We ran HSE06 on a vacancy on the O sublattice (V_O) in monoclinic ZrO₂ (O site type: 4 × Zr at mean 2.21 Å, spin polarization 1 μB at q = +1 and 0 μB at q = 0, metastable minimum used for q = +1) (remark: the host also self-traps holes; such barriers missed their lab check, and real ones can be far lower) and found that its classical capture barrier from the configuration-coordinate curves (hole capture at charge 0) is 2.36 eV and its Marcus capture barrier (hole capture at charge 0) is 2.20 eV. When Ir on Hf's site in monoclinic HfO2 (space group P21/c) (net spin 0 μB at charge -5 and 1 μB at charge -6, in a metastable form at charge -5) is calculated with HSE06 (remark: the same atoms are lower as another defect; an unsure charge correction; such barriers missed their lab check, and real ones can be far lower), the classical capture barrier from the configuration-coordinate curves (electron capture at charge -5) is 0.36 eV. When a nitrogen–silicon divacancy (V_N–V_Si) in β-Si₃N₄ (space group No. 176) (N site type: 3 × Si at mean 1.74 Å, spin polarization 0 μB at q = -1 and 1 μB at q = -2, metastable minimum used for q = -2) is calculated with r²SCAN (remark: one charge is never the lowest (negative U); one vibration describes it poorly; the carrier changes its orbital on the way; from an extrapolated curve; such barriers missed their lab check, and real ones can be far lower), the classical capture barrier from the configuration-coordinate curves (electron capture at charge -1) is 0.00 eV, the Marcus capture barrier (electron capture at charge -1) is 0.08 eV, the classical capture barrier from the configuration-coordinate curves (hole capture at charge -2) is 0.02 eV and the Marcus capture barrier (hole capture at charge -2) is 0.04 eV. We ran r²SCAN on the Mg–H complex (Mg_Si–Hᵢ) in low quartz (SiO₂) (net magnetization 0 μB (q = +1), 1 μB (q = 0), metastable geometry for q = +1) (remark: it has rearranged away from the named sites; one vibration describes it poorly; from an extrapolated curve; such barriers missed their lab check, and real ones can be far lower) and found that its classical capture barrier from the configuration-coordinate curves (electron capture at charge +1) is 0.22 eV. We ran r²SCAN on a vacancy on the O sublattice (V_O) in hexagonal La₂O₃ (space group No. 164) (O site type: 6 × La at mean 2.73 Å, spin polarization 0 μB at q = +2 and 1 μB at q = +1, metastable minimum used for q = +2) (remark: such barriers missed their lab check, and real ones can be far lower) and found that its classical capture barrier from the configuration-coordinate curves (electron capture at charge +2) is 0.19 eV and its Marcus capture barrier (electron capture at charge +2) is 0.27 eV. When the S–C complex (S_Si–Cᵢ) in Si (spin state with total moment 1 μB for defect charge +1 and 0 μB for defect charge 0) is calculated with HSE06 (remark: the same atoms are lower as another defect; from an extrapolated curve; such barriers missed their lab check, and real ones can be far lower), the classical capture barrier from the configuration-coordinate curves (hole capture at charge 0) is 0.01 eV. We ran DD-r²SCAN on the Sn–H complex (Sn_Ga–Hᵢ) in ZnGaInO₄ (space group No. 10) (ordered cation arrangement, net magnetization 1 μB (q = +1), 0 μB (q = 0), local-minimum rather than ground-state structure for q = +1) (remark: one charge is never the lowest (negative U); the pair isn't bound at some charges; one vibration describes it poorly; such barriers missed their lab check, and real ones can be far lower) and found that its classical capture barrier from the configuration-coordinate curves (electron capture at charge +1) is 0.03 eV, its Marcus capture barrier (electron capture at charge +1) is 0.08 eV, its classical capture barrier from the configuration-coordinate curves (hole capture at charge 0) is 0.13 eV and its Marcus capture barrier (hole capture at charge 0) is 0.01 eV. When a vacancy of In in bixbyite In2O3 (space group Ia-3) (on the In site with 6 O neighbours at a mean 2.19 Å, net spin 3 μB at charge +2 and 2 μB at charge +1) is calculated with DD-r²SCAN (remark: the same atoms are lower as another defect; the spin is unsure; from an extrapolated curve; such barriers missed their lab check, and real ones can be far lower), the classical capture barrier from the configuration-coordinate curves (electron capture at charge +2) is 0.30 eV. We ran DD-r²SCAN on Rh on Ga's site in wurtzite GaN (space group P63mc) (net spin 2 μB at charge 0 and 3 μB at charge -1) (remark: from an extrapolated curve; such barriers missed their lab check, and real ones can be far lower) and found that its classical capture barrier from the configuration-coordinate curves (hole capture at charge -1) is 0.89 eV. When the vacancy–H complex (V_Ge–Hᵢ) in Ge (spin state with total moment 0 μB for defect charge -1 and 1 μB for defect charge -2) is calculated with HSE06 (remark: the spin is unsure; from an extrapolated curve; such barriers missed their lab check, and real ones can be far lower), the classical capture barrier from the configuration-coordinate curves (electron capture at charge -1) is 0.21 eV. We ran HSE06 on the Be–vacancy complex (Be_Al–V_Al) in AlN (spin state with total moment 0 μB for defect charge 0 and 1 μB for defect charge -1) (remark: the spin is unsure; may be a broken-symmetry spin state; such barriers missed their lab check, and real ones can be far lower) and found that its classical capture barrier from the configuration-coordinate curves (hole capture at charge -1) is 0.25 eV and its Marcus capture barrier (hole capture at charge -1) is 0.34 eV. When Ti on Si's site next to a vacancy of C in 4H-SiC (space group P63mc) (on the hexagonal site of C and the quasi-cubic site of Si, net spin 1 μB at charge -1 and 0 μB at charge -2) is calculated with HISS (remark: such barriers missed their lab check, and real ones can be far lower), the classical capture barrier from the configuration-coordinate curves (electron capture at charge -1) is 0.14 eV and the Marcus capture barrier (electron capture at charge -1) is 0.13 eV. When a Pt-for-Hf substitution (Pt_Hf) in ZrHfO₄ (space group No. 7) (spin state with total moment 1 μB for defect charge -5 and 0 μB for defect charge -6) is calculated with r²SCAN (remark: it has rearranged away from the named sites; one charge is never the lowest (negative U); an unsure charge correction; such barriers missed their lab check, and real ones can be far lower), the classical capture barrier from the configuration-coordinate curves (electron capture at charge -5) is 0.00 eV and the Marcus capture barrier (electron capture at charge -5) is 0.00 eV. We ran r²SCAN on the Ge–vacancy pair (Ge_C–V_C) in C (space group No. 227) (spin state with total moment 1 μB for defect charge +1 and 2 μB for defect charge 0) (remark: such barriers missed their lab check, and real ones can be far lower) and found that its classical capture barrier from the configuration-coordinate curves (hole capture at charge 0) is 0.30 eV and its Marcus capture barrier (hole capture at charge 0) is 0.21 eV. We ran HISS on an oxygen divacancy (V_O–V_O) in monoclinic Ga₂O₃ (O sites with 3 Ga ligands, mean bond length 1.91 Å, and 4 Ga ligands, mean bond length 2.01 Å, net spin moment 1 μB when the charge is +3 and 0 μB when it is +2, metastable geometry at charge +2) (remark: one charge is never the lowest (negative U); the pair isn't bound at some charges; the host also self-traps holes; such barriers missed their lab check, and real ones can be far lower) and found that its classical capture barrier from the configuration-coordinate curves (hole capture at charge +2) is 0.24 eV and its Marcus capture barrier (hole capture at charge +2) is 0.14 eV. When vanadium in an interstitial position in zincblende SiGe (space group No. 216) (alloy with ordered site occupancy, spin-only moment 4 μ_B at charge state +1, 3 μ_B at charge state 0, higher-energy metastable configuration at charge state 0) is calculated with r²SCAN (remark: a lower electronic state was found; the carrier changes its orbital on the way; such barriers missed their lab check, and real ones can be far lower), the classical capture barrier from the configuration-coordinate curves (electron capture at charge +1) is 0.00 eV, the Marcus capture barrier (electron capture at charge +1) is 0.00 eV and the classical capture barrier from the configuration-coordinate curves (hole capture at charge 0) is 1.87 eV. We ran HSE06 on C in an interstitial position (Cᵢ) in alpha-Al₂O₃ (net magnetization 0 μB (q = +4), 1 μB (q = +3), metastable geometry for q = +4) (remark: the same atoms are lower as another defect; an unsure charge correction; such barriers missed their lab check, and real ones can be far lower) and found that its classical capture barrier from the configuration-coordinate curves (hole capture at charge +3) is 0.00 eV and its Marcus capture barrier (hole capture at charge +3) is 0.01 eV. We ran r²SCAN on a vacancy on the O sublattice (V_O) in sinoite (Si₂N₂O) (spin state with total moment 0 μB for defect charge +2 and 1 μB for defect charge +1) (remark: one charge is never the lowest (negative U); from an extrapolated curve; such barriers missed their lab check, and real ones can be far lower) and found that its classical capture barrier from the configuration-coordinate curves (electron capture at charge +2) is 0.72 eV. We ran HSE06 on a vacancy on the P sublattice (V_P) in InP (spin state with total moment 1 μB for defect charge +2 and 0 μB for defect charge +1) (remark: one charge is never the lowest (negative U); one vibration describes it poorly; such barriers missed their lab check, and real ones can be far lower) and found that its classical capture barrier from the configuration-coordinate curves (electron capture at charge +2) is 0.44 eV and its classical capture barrier from the configuration-coordinate curves (hole capture at charge +1) is 0.14 eV.